DFT results

With PBEsol+SOC, we obtain for H₂K₂S in C2/c, No. 15 a m_e* of 0.72 m₀.

With r²SCAN, we obtain for the calcium thallium indium bromide CaTlInBr₄ in Cm, No. 8 an ε_∞ (isotropic average) of 3.831 and a long-wavelength refractive index n_∞ averaged over polarisation directions of 1.957.

Calculations on double perovskite Sr2AlTaO6 in Fm-3m with BLYP yield a computed E_g^dir of 3.737 eV.

Calculations on AlIn₃P₃Sb in R3m, No. 160 (applied [0001]–[112̄0] shear of +3.38%) with HISS yield a computed E_g^dir of 0.562 eV, a ΔE vs. the undeformed cell of 3.105 meV atom⁻¹ and a τ_shear of 1.130 GPa.